At the r²SCAN level, Bi₄TlF₁₃ (No. 82) shows an electron occupation of the 6p subshell per bismuth atom of 1.0, a VBM-referenced center of mass of the occupied Bi 6p partial DOS of -4.29 eV, an electron occupation of the 2p subshell per fluorine atom of 5.6 and a VBM-referenced center of mass of the occupied F 2p partial DOS of -3.06 eV.

According to r²SCAN, In₂MgBa₆ (No. 12) has a magnetization of 0.050 T and a spin polarization at the Fermi level of 51 %.

At the r²SCAN level, Ga2GeO4F2 (Pnma) shows a shortest Ge–O bond length of 1.76 Å and a shortest Ga–F bond length of 1.91 Å.

According to r²SCAN, Rh₂CoSe₂ (No. 72) has a ⟨V_Bader⟩(Co) of 10.3 Å^3, a ⟨V_Bader⟩(Rh) of 15.4 Å^3 and a ⟨V_Bader⟩(Se) of 17.0 Å^3.